First-principles data

With HSE06, we obtain for Ni6PtPd3 [Pm] (Pm order with 18% unlike pairs) (remark: doubtful: it includes the strain energy of another functional's geometry) a ΔE relative to the Pm ordered structure (54% unlike pairs) of -7.112 meV atom⁻¹.